First-principles data

## 4H-SiC [P63mc], B on C's site next to B on Si's site, 4H polytype, charge -1, Cs symmetry, atom: the defect's B nearest to C, with 3 C and 1 B as neighbours
r2SCAN meta-GGA results
largest principal self-force constant with all other atoms frozen: 17.0 eV/Å²
second-largest eigenvalue of the single-atom Hessian (all other atoms frozen): 16.4 eV/Å²
on-site force constant along the softest direction (all other atoms fixed): 12.5 eV/Å²

## HfZrO4 [Pc], interstitial O, polar orthorhombic phase, Hf and Zr in alternate (001) planes, charge -2, C1 symmetry, atom: the defect's O, with 3 Zr, 1 Hf and 5 O as neighbours
r2SCAN meta-GGA results
largest principal self-force constant with all other atoms frozen: 23.8 eV/Å²
second-largest eigenvalue of the single-atom Hessian (all other atoms frozen): 19.0 eV/Å²
on-site force constant along the softest direction (all other atoms fixed): 10.3 eV/Å²

## orthorhombic hafnium oxide (HfO<sub>2</sub>) [Pca2<sub>1</sub>, orthorhombic], complex of titanium replacing hafnium and an oxygen interstitial, charge 0, at a 3-fold site of O, C1 symmetry, atom: the defect's O, with 1 O, 1 Ti and 2 Hf as neighbours
r2SCAN meta-GGA results
remark: the structure may be metastable in r2SCAN
largest principal self-force constant with all other atoms frozen: 30.8 eV/Å²
second-largest eigenvalue of the single-atom Hessian (all other atoms frozen): 12.0 eV/Å²
on-site force constant along the softest direction (all other atoms fixed): 6.49 eV/Å²

## rhombohedral LaAlO<sub>3</sub> [R-3c, rhombohedral], complex of silicon replacing aluminum and a hydrogen interstitial defect, charge 0, C1 symmetry, atom: the defect's H, with 1 Al, 2 O and 2 La as neighbours
r2SCAN meta-GGA results
remark: may depend on the cell's size and k-points
largest principal self-force constant with all other atoms frozen: 9.02 eV/Å²
second-largest eigenvalue of the single-atom Hessian (all other atoms frozen): 6.66 eV/Å²
on-site force constant along the softest direction (all other atoms fixed): 5.18 eV/Å²
harmonic ZPE(H) − ZPE(D): 73 meV

## cubic BN [F-43m, cubic], complex of carbon replacing boron and the nitrogen vacancy, charge +1, C3v symmetry, atom: the defect's C, with 3 N as neighbours
r2SCAN meta-GGA results
largest principal self-force constant with all other atoms frozen: 36.9 eV/Å²
second-largest eigenvalue of the single-atom Hessian (all other atoms frozen): 36.4 eV/Å²
on-site force constant along the softest direction (all other atoms fixed): 18.4 eV/Å²